formula; space group; theory; remark; result; experiment
Ag₂ZnF₅; Cc, No. 9; r2SCAN; -; density ρ 5.75 g/cm3; -
MgNi3C; Pm-3m; r2SCAN; -; density ρ 6.51 g/cm3; -
Ba₂Ag₃In₄Sn; P4̄m2, No. 115; r2SCAN; -; density ρ 7.08 g/cm3; -
BaBi2; Cmcm; r²SCAN+rVV10; -; density ρ 8.37 g/cm3; -
C₉H₁₄Cl₃HgN; Ama2, No. 40; r²SCAN+rVV10; -; density ρ 2.30 g/cm3; -
EuGa₄; I4/mmm, No. 139; r2SCAN; -; density ρ 7.09 g/cm3; -
SrCu₂Ga₂; P4/nmm, No. 129; r2SCAN; -; "density ρ 6.27 g/cm3; bulk modulus B 69.8 GPa"; -
SnP₃O₉; P6̄c2, No. 188; r2SCAN; -; density ρ 2.92 g/cm3; -
ThGe2; Cmcm; r2SCAN; -; density ρ 8.86 g/cm3; density = 8.66 g/cm³ (ZrSi2 type, X-ray)
MnCuAuGa; F4̄3m, No. 216; r2SCAN; elastically unstable; density ρ 10.8 g/cm3; -
Fe₄(PO₄)₃(OH)₃; C2/c, No. 15; r²SCAN+U; -; density ρ 3.50 g/cm3; -
Ca₃Cr₂O₈; C2, No. 5; r²SCAN+U; -; density ρ 3.61 g/cm3; -
Ca₂Cu₆As₅; I4/mmm, No. 139; r2SCAN; -; density ρ 6.25 g/cm3; -
Hg₃NbF₆; P3̄1m, No. 162; r²SCAN+rVV10; -; density ρ 8.20 g/cm3; -
AuCu3-type YbPd₃; -; r2SCAN; -; density ρ 12.1 g/cm3; -
MgNbMoO₆; P4₂nm, No. 102; r²SCAN+U; -; density ρ 5.08 g/cm3; -
YbBiO₄; P2/c, No. 13; r2SCAN; -; density ρ 9.73 g/cm3; -
ordered Ba₀.₂₅Sr₀.₇₅; P2/m, No. 10; r2SCAN; -; density ρ 2.81 g/cm3; -
EuIn₄; C2/m, No. 12; r2SCAN; -; density ρ 7.30 g/cm3; -
USb₂; P4/nmm, No. 129; r²SCAN+rVV10; -; density ρ 9.71 g/cm3; density = 10.04 g/cm³ (tetragonal)
Ag4SiS4; C2; r2SCAN; -; density ρ 5.26 g/cm3; -
Sn2MoO6; P42/mnm; r²SCAN+U; -; density ρ 6.63 g/cm3; -
Y3Os8B6; Fmmm; r2SCAN; -; density ρ 13.3 g/cm3; -
Ti2Co2In; P4/mbm; r2SCAN; -; density ρ 7.41 g/cm3; -
Ag₄TiSe₄; I4̄2m, No. 121; r²SCAN+rVV10; -; density ρ 6.04 g/cm3; -
Ba2TiNbS6; R-3m; r2SCAN; -; density ρ 4.34 g/cm3; -
Mn₄Co₁₁Ge₅; R3̄m, No. 166; r2SCAN; -; density ρ 8.87 g/cm3; -
Ba3CaPt2O9; C2/c; r2SCAN; -; density ρ 7.30 g/cm3; -
Ba₂PtAg₃In₄; P4̄m2, No. 115; r2SCAN; -; density ρ 7.86 g/cm3; -
Na3HoSi2O7; P63/m; r2SCAN; -; density ρ 3.83 g/cm3; -
Ba₂AgGa₃Ge₄; P4̄m2, No. 115; r2SCAN; -; density ρ 6.41 g/cm3; -
BaPd₂BiSb; P2₁/m, No. 11; r²SCAN+rVV10; -; density ρ 9.04 g/cm3; -